Simulation summary

Q: What does rev-vdW-DF2 give for the band of the O-H stretch of hydrogen-bonded OH bonded to two Hf (2 modes per cell) at the reacting site before the step O-H* + SiCl4 → O-SiCl3* + HCl on hydroxylated ($\bar{1}$11) face of monoclinic-phase HfO$_{2}$ with singly coordinated OH at 2.3 nm⁻² and bridging OH at 2.3 nm⁻² (1.3 nm² cell) (remark: such values missed their lab check in r2SCAN+rVV10)?
A: The intensity-weighted centroid of the harmonic frequencies is 2947 cm^-1.

Q: What does HSE06+D3(BJ)//r2SCAN+rVV10 give for Bi ad-cluster of 2 atoms on a freestanding MoS$_{2}$ sheet one layer thick, lacking one in 16 of its top S atoms (unreacted with the surface) (remark: the same calculation in r2SCAN+rVV10 missed its lab check; the flat form isn't level)?
A: The flat-lying to heaped or upright conversion energy is 0.12 eV.

Task: estimate the binary-encounter-Bethe (BEB) theory on G0W0 levels//ωB97X-D3(BJ) result for gaseous tBuNHNH2 (name: tert-butylhydrazine) (remark: not checked against measurements).
Answer: total electron ionization cross section at 10 eV 0.109 Å², total electron ionization cross section at 12 eV 0.603 Å², total electron ionization cross section at 15 eV 2.24 Å², total electron ionization cross section at 20 eV 5.99 Å², total electron ionization cross section at 30 eV 11.6 Å² and total electron ionization cross section at 50 eV 16.2 Å²

Task: estimate the rev-vdW-DF2 result for the reaction HfCpN* → Hf(Cp)* + N* on Hf/N-terminated HfN(100) (remark: this method missed its lab check).
Answer: E$_{a}$ from the adsorbed reactant 2.74 eV

Q: What does r2SCAN+rVV10 give for Al- and H-doped o-Hf$_{0.5}$Zr$_{0.5}$O$_{2}$ (Pca2₁), Al on 6.25% of cation sites and H on 3.12% of anion sites (stress-free, one quasi-random Hf15Zr15Al2O62H2 cell) (remark: not checked against measurements)?
A: The Hill bulk modulus, B$_{H}$ is 210 GPa and the arithmetic mean of the Voigt and Reuss shear moduli is 103 GPa.

Task: estimate the r2SCAN+rVV10 result for cubic zinc-blende Al$_{0.75}$Sc$_{0.25}$N with 4.17% of the cations substituted by Ca and 4.17% by Si (stress-free, one quasi-random Al32Sc12Si2Ca2N48 cell).
Answer: ECN of Al 4.0, average length of bonds to Al 1.911 Å, ECN of Sc 3.9, average length of bonds to Sc 2.060 Å, ECN of Ca 4.0 and average length of bonds to Ca 2.225 Å

Q: What does DD-PBE0 on HSE06 geometries give for the B–Y complex (BAl–YAl) in aluminum nitride (AlN) (charge -1, spin 1/2, about Cs symmetry, nucleus: N with 4 Al at 1.85 to 1.89 Å, 2.98 Å from the atom with the most spin)?
A: The ¹⁴N isotropic hyperfine coupling constant is 20.1 MHz, the nitrogen-14 anisotropic hyperfine parameter (A∥ − a)/2 is 1.88 MHz, the ¹⁴N nuclear quadrupole coupling constant is -0.28 MHz and the net unpaired spin inside the atomic Voronoi polyhedron is 0.047 electrons.

Q: What does G0W0@ωB97X-D3(BJ)//ωB97X-D3(BJ) give for gaseous NbF4(NHtBu) (name: (tert-butylamido)tetrafluoroniobium) (remark: not checked against measurements)?
A: The ionization energy of occupied level 1, counted from the highest, degenerate levels grouped is 10.4 eV, the ionization energy of occupied level 2, counted from the highest, degenerate levels grouped is 12.2 eV, the ionization energy of occupied level 3, counted from the highest, degenerate levels grouped is 12.8 eV, the ionization energy of occupied level 4, counted from the highest, degenerate levels grouped is 13.2 eV, the ionization energy of occupied level 5, counted from the highest, degenerate levels grouped is 13.6 eV and the ionization energy of occupied level 6, counted from the highest, degenerate levels grouped is 13.8 eV.

Q: What does PBE0-D3(BJ)//ωB97X-D3(BJ) give for the gas-phase dissociative electron attachment e⁻ + As(OH)(OiPr)2 → As(OiPr)2 + OH⁻ (remark: not checked against measurements)?
A: The thermodynamic threshold energy at 0 K is 2.18 eV.

Q: What does ωB97M-V/SMD//B3LYP-D4 give for the aqueous cleavage of the Ge-Ge bond of Ge(OGeH3)2(GeH3)-GeH3 (a cluster model of germanium under its native oxide) by HF (3 further explicit waters, etchant at 1 mol/L, associative path) (remark: this method missed its lab check; rough, as its top isn't a saddle; ωB97M-V's barriers for Ge and SiGe are far above those from measured etch rates)?
A: The ΔG‡(25 °C, largest rise from reactants or any earlier minimum) is 123.8 kJ mol⁻¹, the log10 of the reaction rate per bond in 1/s from the Eyring equation at 25 °C with 1 M etchant is -8.9 and the per-bond log_10(k$_{TST}$/L mol⁻¹ s⁻¹) at 25 °C in the dilute limit is -8.9.

Q: What does r2SCAN ΔSCF on r2SCAN+rVV10 geometries give for a C atom (in C5HF6O2; bonded to 3 F and C; one of 2 alike) of reacted hexafluoroacetylacetone (enol) (split into C5HF6O2 (on Zr) and H (on O)) on hydroxylated monoclinic ZrO$_{2}$ ($\bar{1}$11) facet with 4.5 μ-OH groups per nm² (coverage 0.75 per nm²) (remark: not checked against measurements; other products may be lower)?
A: The C 1s BE shift relative to the free Hhfac molecule (C bonded to 3 F and C), 2-atom average is -1.48 eV, the initial-state part of the C 1s shift (relative to C bonded to 3 F and C in gaseous Hhfac, a mean over 2 such atoms) is -0.29 eV and the final-state (screening) part of the C 1s shift (relative to C bonded to 3 F and C in gaseous Hhfac, a mean over 2 such atoms) is -1.19 eV.

Task: estimate the r2SCAN+rVV10 result for the band of the N-H stretch of hydrogen-bonded NH2 bonded to Hf and Si (the higher in wavenumber of 2 such; one mode per cell) at the reacting site after the step N-HfCl3* + NH3 → N-HfCl2(NH2)* + HCl (earlier: HfCl4 binds at N-H and loses Cl as HCl) on β-Si$_{3}$N$_{4}$(0001) with 6.0 NH$_{2}$/nm² and 6.0 NH/nm² (1.5 nm² cell) (remark: not checked against measurements; the product may have lower forms).
Answer: per-cell infrared absorption intensity for light polarized normal to the surface 33 km/mol

Q: What does HSE give for HfO$_{2}$:Ho (Pca2₁, 12.5% cation-site substitution, 3.12% of O sites vacant for charge balance) (stress-free, one quasi-random Hf28Ho4O62 cell, single domain, axis 1 the long one and 3 along the polarization as counted from fluorite) (remark: not checked against measurements)?
A: The stiffness matrix element C44 is 80 GPa, the stiffness matrix element C55 is 59 GPa and the stiffness matrix element C66 is 103 GPa.

Task: estimate the optB88-vdW//rev-vdW-DF2 result for the reaction SiI3N(C(CH3)(NCH(CH3)2))(CH(CH3)2)* → iPr-amd* + SiI3* on Co/Si-terminated CoSi2(110) (iPr-amd: N,N'-diisopropylacetamidinate) (remark: the same calculation in rev-vdW-DF2 missed its lab check; a lower, chelated state may have been missed).
Answer: E$_{a}$ from the adsorbed reactant 1.30 eV

Q: What does r2SCAN+rVV10 give for a single Pd adatom on clean Si(100)-p(2×2) with buckled dimers (remark: this method missed its lab check on metal adatoms; one such structure, met by chance)?
A: The adsorption energy relative to the gas-phase atom after incorporation into or restructuring of the surface is -5.013 eV.

Task: estimate the RPBE on rescaled r2SCAN geometries result for the O_i-S_i defect pair in copper dialuminide (CuAl$_{2}$) (space group I4/mcm) (θ phase structure, 96-site supercell) (remark: not checked against measurements; the lone S has another site of nearly the same energy; may not be converged with the k-mesh).
Answer: binding energy (most stable structure identified, positive for attraction and negative for repulsion) 0.099 eV

Q: What does HISS give for interstitial oxygen in amorphous In$_{2}$O$_{3}$ (at a site where it rests at charge 0 as a peroxide ion, with O bonded to In at 2.16 Å, In at 2.22 Å, and O bonded to In at 2.11 Å, In at 2.33 Å, In at 2.53 Å) (remark: a learned potential made the glass; not checked against measurements, and a related check on crystals missed; a single hole may be bound too weakly; one site in one model)?
A: The (0/-1) thermodynamic transition level below the conduction band edge is 0.78 eV, the (-1/-2) thermodynamic transition level below the conduction band edge is 1.45 eV, the (0/-1) thermodynamic transition level above the valence band edge is 2.15 eV and the (-1/-2) thermodynamic transition level above the valence band edge is 1.48 eV.

Task: estimate the HSE result for interstitial H near the interface of amorphous La2O3 on amorphous HfO2 (1.2 Å into the amorphous La2O3 from interface 1, bonded to 1 O at charge +1, bonded to 3 La at charge -1) (remark: one site in one model; the H stays a proton, with its electrons on the stack's own atoms; this method missed its lab check).
Answer: 139La isotropic hyperfine interaction at the main spin-bearing atom, charge state 0 203.9 MHz

Task: estimate the LAK ΔSCF on r2SCAN geometries result for a Hf atom (bonded to 6 O at 2.02 to 2.21 Å and 1 H at 2.15 Å; bonded to the added H; 3.2 Å into the monoclinic HfO2(010) from the electrode's outer plane) at H on O's site (1.8 Å into the monoclinic HfO2(010) from the electrode's outer plane) in a stack of monoclinic HfO$_{2}$(010) film with Mo(110) top and bottom electrodes and 5.6 × 10¹⁴ cm⁻² of extra oxygen (remark: atoms' shifts narrowly missed their lab check; one small model of the interface; a final state screened by an electron from the metal, up to 1 eV under the poorly screened one; the shift's zero is unsure by a few tenths of an eV; the frozen core made Hf's shifts 21% too large in test molecules).
Answer: Hf 4f core-level shift relative to the mean binding energy 3 to 5.5 Å from the metal in defect-free monoclinic HfO$_{2}$(010) -0.35 eV

Task: estimate the HSE result for the N–vacancy pair moving on the O sublattice in wurtzite beryllium oxide (path: the lowest for long-range travel within one plane, charge -1) (remark: not checked against measurements).
Answer: migration energy 5.08 eV

Q: What does ωB97M-V/SMD//B3LYP-D4 give for the aqueous cleavage of the Si-O bond of Si(OH)3-OH by OH⁻ (6 further explicit waters, etchant at 1 mol/L, associative path) (remark: this method missed its lab check)?
A: The Gibbs free energy of association of the separated reactants into the reactant complex at 25 °C is -18.4 kJ mol⁻¹, the Gibbs free energy of the first transition state (Si-O bond formation and H transfer) relative to the separated reactants at 25 °C is 31.8 kJ mol⁻¹, the ΔG of the adduct intermediate with respect to the separate reactants at 25 °C is 2.7 kJ mol⁻¹, the Gibbs free energy of TS2 (Si–O bond cleavage with H transfer) relative to the separated reactants at 25 °C is 37.8 kJ mol⁻¹ and the ΔG$_{PC}$ relative to isolated reactants (T = 25 °C) is -19.1 kJ mol⁻¹.

Task: estimate the r2SCAN+rVV10 result for the reaction Zn* + PEt3(g) → Zn(PEt3)* at a top Zn atom (originally bonded to 5 F) on ZnF$_{2}$(110) facet (1.65 nm² cell) (remark: not checked against measurements).
Answer: ΔE of ligand uptake -2.29 eV

Task: estimate the ωB97M-V//ωB97X-D3(BJ) result for the reactant complex of the gas-phase abstraction Ni(dmap)2 + CH3 → Ni(CH3N(CH3)CH2C(CH3)O)(dmap) + CH4 (doublet; dmap: 1-dimethylamino-2-propoxide) (remark: not checked against measurements).
Answer: enthalpy relative to the separated reactants at 298 K -46.6 kJ mol⁻¹

Q: What does r²SCAN give for N on S's site next to N on S's site in 2H-WS2 (space group P63/mmc) (2H polytype, at the measured lattice, charge 0, Cs symmetry, local vibrational mode: the 3rd highest of 8, shared by the defect's N and N)?
A: The fraction of the mode's kinetic energy on one of the two N atoms of the defect is 0.47, the E$_{kin}$(atom)/E$_{kin}$(mode) for the other of the two N atoms in the defect is 0.45 and the inclination to the c axis of the motion of one atom of the defect's nitrogen pair is 42 deg.

Task: estimate the HSE06 on r2SCAN geometries result for a Ga atom (neighbours O at 1.91, 1.96, 1.98 and 2.05 Å; H at 1.58 Å; nearest metal Ga at 2.91 Å; 1.58 Å from the defect) at an O vacancy with one H 2.2 Å away (charge -1; as H on metal; the missing O was bonded to 3 Ga; the metals nearest to the vacant site are Ga at 1.5 Å, Ga at 1.6 Å, Ga at 2.2 Å, In at 3.2 Å and Ga at 3.4 Å) in In-Ga-O in the amorphous phase (In:Ga at. ratio 1:5) (remark: such values missed their lab check; a learned potential made the glass; metals trap two of the electrons, and in HSE06 such forms are almost never as stable as charge +1).
Answer: ⁷¹Ga QCC (C_Q) -26.9 MHz and quadrupolar asymmetry 0.52

Q: What does HSE06 ΔSCF on r2SCAN+rVV10 geometries give for an F atom (in CF2; bonded to C; one of 2 alike) of reacted CF2 (inserted into a surface Si-O bond) on amorphous SiO$_{2}$ surface with F at an areal density of 4.1 atoms/nm² (coverage 0.69 per nm²) (remark: not checked against measurements; one small patch, and a learned potential made the glass; the surface is metastable, as it has a lower form; other products may be lower)?
A: The F 1s binding energy shift relative to F bonded to C in gas-phase CF$_{2}$ is -2.60 eV.

Q: What does optB88-vdW//rev-vdW-DF2 give for Cl loss from SiHCl$_{3}$* to give SiHCl$_{2}$* and Cl* on the Si-terminated (110) facet of Mo$_{3}$Si already carrying 14.8 F adatoms per nm² (1.35 nm² cell) (remark: the same calculation in rev-vdW-DF2 missed its lab check on clean surfaces' barriers; the layer has a lower arrangement that the search missed; the barrier may be too high, as the path starts above the reactants' lowest state; the surface itself rearranges; counts from the reactant's rearranged layer; the top may be too high, as its layer is in a higher form than the reactant's; may include a further rebuilding of the surface; a lower path may have been missed)?
A: The energy of the activated complex relative to the reactant in the gas phase is 3.24 eV.

Q: What does HSE06 on r2SCAN geometries give for an O atom (bonded to 2 In and 1 Ga; 2.06 Å from the defect) at an O vacancy with one H 2.0 Å away (charge -1; as H on metal; the missing O was bonded to 3 In and 1 Ga; the metals nearest to the vacant site are Ga at 1.8 Å, In at 1.8 Å, In at 2.2 Å, In at 2.4 Å and Ga at 3.8 Å) in amorphous oxide with a metal composition of In:Ga:Zn = 3:2:1 (remark: such values missed their lab check; a learned potential made the glass; it may ionize in a larger cell; metals trap two of the electrons, and in HSE06 such forms are almost never as stable as charge +1)?
A: The ¹⁷O C_Q is 6.62 MHz.

Q: What does TASK give for O_i near the a-La$_{2}$O$_{3}$/a-SiO$_{2}$ interface (1.8 Å into the amorphous La2O3 from interface 1, bonded to 4 La at charge +2, bonded to 4 La at charge -2) (remark: one site in one model; shallow levels aren't counted; includes a wider rearrangement of the stack; the defect moves or rebonds away from this site; its depth differs with its charge)?
A: The most stable defect charge state with the Fermi energy at the amorphous La$_{2}$O$_{3}$ valence-band edge is 2 e and the thermodynamically stable charge state for E$_{F}$ at the a-La$_{2}$O$_{3}$ CBM is -2 e.

Q: What does r²SCAN give for Ta interstitial in a-Si$_{3}$N$_{4}$ (charge +3, Fermi level at mid-gap, mean over cells' lowest sites) (remark: not checked against measurements; a learned potential made the glass; the guest binds to a flaw of the glass in some cells)?
A: The insertion energy relative to bulk Ta is 3.23 eV and the solution energy with a gas-phase Ta atom as reference is -4.68 eV.

Q: What does harmonic transition-state theory on r2SCAN+rVV10//rev-vdW-DF2 give for the reaction Ru(chd)(CO)3* → Ru(CO)3* + chd* on Al-terminated RuAl(100) precovered with 22.3 Ru per nm² (1.61 nm² cell, chd: 1,3-cyclohexadiene) (remark: the same calculation in rev-vdW-DF2 missed its lab check on clean surfaces' barriers; the barrier may be too high, as the path starts above the reactants' lowest state; may include the slab's own magnetism; the program warned about an electronic state; the search may have missed a lower arrangement of the layer; may be too fast, as any rise to the separated fragments isn't counted)?
A: The common logarithm of the reaction probability per molecule striking the surface from the gas at 300 °C is 0.0.

Task: estimate the ωB97M-V//r2SCAN+rVV10 result for WCl$_{5}$ on hydroxylated wurtzite ZnO(0001) (5.6 bridging OH/nm²) (coverage 0.92 per nm², reacted: WOCl5 (with O from the surface, on Zn)) (remark: not checked against measurements; the slab has an unscreened polarization field; other products may be lower).
Answer: reactive adsorption energy from the gas (negative if exothermic) -4.96 eV